## Fe1 Ni2 Pt2 (space group R3m)
GGA-PBEsol results
min. optical phonon freq. at Γ (imag. as negative): 51.69 1/cm

## LaCuIrGe2 (space group I-4m2)
GGA-PBEsol results
min. optical phonon freq. at Γ (imag. as negative): 54.03 1/cm

## Co1 Ga2 Zr1 (space group Cmcm)
MACE-MPA-0 (machine-learned potential) results
min. optical phonon freq. at Γ (imag. as negative): 104.0 1/cm

## Fe4Co4PtNi (space group Amm2)
GGA-PBEsol results
min. optical phonon freq. at Γ (imag. as negative): 99.27 1/cm

## Au3 Y4 Zn1 (space group P4/mmm)
PET-OMat-S (machine-learned potential) results
min. optical phonon freq. at Γ (imag. as negative): 39.41 1/cm

## Co1 Cr1 Ti2 (space group Fm-3m)
MACE-MPA-0 (machine-learned potential) results
min. optical phonon freq. at Γ (imag. as negative): 211.9 1/cm

## SrCO3 (strontium carbonate) (space group P2_1/m)
SevenNet-l3i5 (machine-learned potential) results
min. optical phonon freq. at Γ (imag. as negative): 59.31 1/cm

## Ca1 Mn1 Ni1 P2 (space group I-4m2)
MACE-MPA-0 (machine-learned potential) results
min. optical phonon freq. at Γ (imag. as negative): 148.8 1/cm

## PdNiGe (space group P-62m)
MACE-MPA-0 (machine-learned potential) results
min. optical phonon freq. at Γ (imag. as negative): 87.72 1/cm

## F6 Mg1 Mn2 (space group R-3)
MACE-MPA-0 (machine-learned potential) results
min. optical phonon freq. at Γ (imag. as negative): 106.9 1/cm

## Ni2 Ti3 W1 (space group P4/mmm)
GGA-PBEsol results
min. optical phonon freq. at Γ (imag. as negative): 94.20 1/cm

## Ga2 Mg2 S2 Se3 (space group P-3m1)
PET-OMat-S+D3(BJ) (machine-learned potential) results
min. optical phonon freq. at Γ (imag. as negative): 33.22 1/cm

## As1 Sc3 Te1 (space group P2_1/m)
GGA-PBEsol results
min. optical phonon freq. at Γ (imag. as negative): 77.62 1/cm

## As4 Ge1 Sn1 Zn2 (space group I-4)
GGA-PBEsol results
min. optical phonon freq. at Γ (imag. as negative): 62.26 1/cm

## HfTiSnS6 (space group Cm)
PET-OMat-S+D3(BJ) (machine-learned potential) results
min. optical phonon freq. at Γ (imag. as negative): -42.47 1/cm

## Ti2TaCu6 (space group P6/mmm)
PET-MAD-S 1.6 (machine-learned potential) results
min. optical phonon freq. at Γ (imag. as negative): 41.32 1/cm

## AlNbO4 (aluminium niobate) (space group P2/c)
GGA-PBEsol results
min. optical phonon freq. at Γ (imag. as negative): 152.5 1/cm

## Ni2 Ti2 Zn3 (space group R-3m)
GGA-PBEsol results
min. optical phonon freq. at Γ (imag. as negative): 102.7 1/cm

## Sn1 Ti1 Zr1 (space group P-62m)
GGA-PBEsol results
min. optical phonon freq. at Γ (imag. as negative): 104.2 1/cm

## CaMg5Se6 (space group C2/m)
GGA-PBEsol results
min. optical phonon freq. at Γ (imag. as negative): 93.30 1/cm

## Mo2 Pt1 Ti3 (space group Cmmm)
EAM (force field) results
min. optical phonon freq. at Γ (imag. as negative): 66.03 1/cm

## Fe7 Ni3 (space group C2/m)
GGA-PBEsol results
min. optical phonon freq. at Γ (imag. as negative): 100.5 1/cm

## Au1 Pd5 (space group C2/m)
PET-OMat-S (machine-learned potential) results
min. optical phonon freq. at Γ (imag. as negative): 85.54 1/cm

## In3GaP2Sb2 (space group R3m)
GGA-PBEsol results
min. optical phonon freq. at Γ (imag. as negative): 29.50 1/cm

## ScTiIr (space group P-62m)
PET-MAD-S 1.6 (machine-learned potential) results
min. optical phonon freq. at Γ (imag. as negative): 69.77 1/cm

## S1 Zn2 Zr4 (space group C2/m)
PET-OMat-S (machine-learned potential) results
min. optical phonon freq. at Γ (imag. as negative): 101.5 1/cm

## O4 Ta1 V1 (space group P2_1/c)
GGA-PBEsol results
min. optical phonon freq. at Γ (imag. as negative): 54.69 1/cm

## Ag1 Au5 Zn4 (space group P4/mmm)
PET-MAD-S 1.6 (machine-learned potential) results
min. optical phonon freq. at Γ (imag. as negative): 30.94 1/cm

## Hf2 N5 Ti1 Zr2 (space group I4mm)
GGA-PBEsol results
min. optical phonon freq. at Γ (imag. as negative): 101.4 1/cm

## Cs2 Pd1 Te2 (space group Immm)
GGA-PBEsol results
min. optical phonon freq. at Γ (imag. as negative): 36.53 1/cm

## Ca1 Cl1 N1 Sr1 (space group R3m)
GGA-PBEsol results
min. optical phonon freq. at Γ (imag. as negative): 114.9 1/cm

## Al3 Co1 (space group P4_2/mnm)
EAM (force field) results
min. optical phonon freq. at Γ (imag. as negative): 118.2 1/cm